{"formula": "MgBeGe₂P₄", "sg": "I4̄", "xc": "GGA-PBEsol", "formation energy from the elements [eV per atom]": -0.24}
{"formula": "Ir₂Al₈Ge (iridium aluminum germanide)", "sg": "C2/m", "xc": "GGA-PBEsol", "atomic volume [Å3/atom]": 15.5}
{"formula": "ZnWO4", "sg": "P21/c", "case": "(010) surface, 7.0 Å film", "xc": "HSE06 hybrid DFT", "E_vac − E_VBM [eV]": 8.36}
{"formula": "intermetallic Ag₂In", "sg": "Cmcm", "case": "(001) surface, 7.2 Å slab", "xc": "HSE06 hybrid DFT", "electron work function [eV]": 4.29}
{"formula": "Ra2IrNiO6", "sg": "Fm-3m", "case": "neutral O vacancy, 30-atom cell", "xc": "N12", "remark": "doubtful: the moment doesn't fit the electron count, so bands are partly filled on this k-mesh", "theoretical energy of the lowest unoccupied state relative to the highest occupied state [eV]": 0.000}
{"formula": "CaAs₂ (calcium arsenide)", "sg": "Pnma", "case": "germanium-on-arsenic substitution (Ge_As) (7-fold site), on 1 of 16 sublattice sites", "xc": "DFT-LDA", "theoretical energy of the lowest unoccupied state relative to the highest occupied state [eV]": 0.000}
{"formula": "Al₂BP₂As", "sg": "I4̄m2", "case": "(100) surface, 3.6 Å slab", "xc": "HSE06@PBE", "E_vac − E_VBM [eV]": 5.63}
{"formula": "Ga4P3As", "sg": "P2221", "case": "Te substituting for As, 1 in 4", "xc": "HSE06 hybrid DFT", "theoretical largest gap near EF [eV]": 1.733, "theoretical energy of the lowest unoccupied state relative to the highest occupied state [eV]": 0.000, "lab value": "GaP0.75As0.25 (alloy, F-43m): band gap = 2.12 eV (300 K, indirect, single-crystal epitaxial film, optical measurement)"}
{"formula": "LiZnCl3", "case": "neutral Cl vacancy (2-fold site) in a sheet, 40-atom cell", "xc": "GGA-PBEsol", "electron affinity χ [eV]": 5.07}
{"formula": "Pb₄SnSe₂Te₃", "sg": "Imm2", "case": "(010) surface, 9.5 Å slab", "xc": "HSE06 hybrid DFT", "surface formation energy [J/m2]": 0.18}
{"formula": "SrMgPdSi₂ (strontium magnesium palladium silicide)", "sg": "I4̄m2", "xc": "DFT-LDA", "density of electronic states g(E) within roughly 0.4 eV on either side of the Fermi level [states/eV per atom]": 0.353}
{"formula": "intermetallic Sr₂Au₄AgSn₃", "sg": "P4̄m2", "case": "neutral gold vacancy (V_Au) (site 2 of 3), 30-site supercell", "xc": "HSE06 hybrid DFT", "density of electronic states g(E) within roughly 0.4 eV on either side of the Fermi level [states/eV per atom]": 0.342}
{"formula": "Hf2Ni2Au", "sg": "P4/mbm", "case": "(100) surface, 3.5 Å film", "xc": "PET-OMat-S (machine-learned potential)", "surface formation energy [J/m2]": 1.88}
{"formula": "CdGa₄O₇ (cadmium gallium oxide)", "sg": "C2/c", "case": "neutral gallium vacancy (V_Ga) (site 2 of 2), 24-atom supercell, referenced to the pure elements", "xc": "r2SCAN+D3(BJ)-ATM", "energy of formation [eV]": 10.13}
{"formula": "intermetallic RhPd", "sg": "P3m1", "case": "(112̄0) surface, 9.5 Å slab", "xc": "HSE06 hybrid DFT", "theoretical bandgap energy [eV]": 0.00}
{"formula": "cubic thallium manganese chloride", "case": "bromine-on-chlorine substitution (Br_Cl), on 1 of 18 sublattice sites", "xc": "GGA-PBEsol", "cell spin magnetic moment [μ_B]": 0.000, "largest local spin magnetic moment μ_spin [μ_B]": 4.267}
{"formula": "AuSn2Sb", "sg": "R-3m", "case": "(11-20) surface, 4.2 Å film", "xc": "r2SCAN+SOC", "density of electronic states g(E) within roughly 0.2 eV on either side of the Fermi level [states/eV per atom]": 0.463}
{"formula": "intermetallic Ta₂V", "sg": "P4/mmm", "xc": "GGA-PBEsol", "single-crystal elastic constant C33 [GPa]": 287.1, "single-crystal elastic constant C44 [GPa]": 55.85, "Poisson's ratio νH in the Hill approximation": 0.369, "longitudinal acoustic velocity (polycrystalline average) [km/s]": 4.445, "aggregate shear-wave velocity VS [km/s]": 2.023, "elastic-constant Debye temperature TD [K]": 268.5}
{"formula": "LiSrBO₃", "sg": "P2₁/c", "case": "lanthanum-on-strontium substitution (La_Sr), on 1 of 4 sublattice sites", "xc": "AM05", "cell spin magnetic moment [μ_B]": 0.999, "largest local spin magnetic moment μ_spin [μ_B]": 0.281}
{"formula": "MgScAu2", "sg": "P63/mmc", "case": "neutral Mg-on-Sc antisite, 32-atom cell", "xc": "HSE06 hybrid DFT", "density of electronic states g(E) within roughly 0.4 eV on either side of the Fermi level [states/eV per atom]": 0.433}
{"formula": "Ba2SrCaO4", "sg": "P2/m", "case": "neutral Ca vacancy, 32-atom cell, from the pure elements", "xc": "GGA-PBEsol", "energy of formation [eV]": 7.31}
{"formula": "L12 VRh₃", "case": "chromium-on-vanadium substitution (Cr_V), on 1 of 8 sublattice sites", "xc": "r2SCAN meta-GGA", "density of electronic states g(E) within roughly 0.4 eV on either side of the Fermi level [states/eV per atom]": 0.751, "spin polarisation in the vicinity of the Fermi level [%]": 12.25, "largest local spin magnetic moment μ_spin [μ_B]": 2.871}
{"formula": "intermetallic Ti₃Cr₅", "sg": "Im3̄m", "xc": "DFT-LDA", "remark": "doubtful: the smearing may have much effect on the result", "net magnetization [μB/atom]": 0.00}
{"formula": "Li2CdGe", "sg": "Fm-3m", "xc": "r2SCAN meta-GGA", "atomic volume [Å3/atom]": 16.2}
{"formula": "Sr2PtIn6", "sg": "P-3m1", "case": "(10-10) surface, 11.2 Å film", "xc": "r2SCAN+SOC", "remark": "doubtful: it includes the strain energy of another functional's geometry", "surface formation energy [J/m2]": 0.51}
{"formula": "intermetallic YGa₃", "sg": "Pm3̄m", "case": "neutral yttrium interstitial (Yᵢ), 32-site supercell", "xc": "r2SCAN meta-GGA", "maximum atomic displacement in the host lattice [Å]": 0.708}
{"formula": "intermetallic CrRh₅", "sg": "Cmmm", "case": "(010) surface, 22.4 Å slab", "xc": "GGA-PBEsol", "electron work function [eV]": 4.97}
{"formula": "Y₄InSe₃ (yttrium indium selenide)", "sg": "I4/mmm", "xc": "GGA-PBEsol", "density of electronic states g(E) within roughly 0.4 eV on either side of the Fermi level [states/eV per atom]": 0.305}
{"formula": "CuGeO₃ (copper germanate)", "case": "neutral oxygen vacancy (V_O) (site 2 of 3) in a sheet, 30-site supercell", "xc": "HSE12", "remark": "not the ground state; doubtful", "electron affinity χ [eV]": 4.87}
{"formula": "PtPdZn4", "sg": "C2/m", "case": "(100) surface, 8.1 Å film", "xc": "r2SCAN meta-GGA", "surface formation energy [J/m2]": 1.03}
{"formula": "intermetallic ZrNi₆Al", "sg": "P4/mmm", "case": "neutral nickel vacancy (V_Ni) (next to 4 Al and 8 Ni), 32-site supercell", "xc": "r2SCAN meta-GGA", "mean radial shift ⟨Δr⟩ of the defect's first neighbours (negative if inward) [Å]": -0.017, "maximum atomic displacement in the host lattice [Å]": 0.027}
{"formula": "SnGeTe₃", "sg": "P3̄1m", "case": "sheet, number of layers: 1", "xc": "DFT-LDA", "remark": "doubtful", "density of electronic states g(E) within roughly 0.2 eV on either side of the Fermi level [states/eV per atom]": 0.437}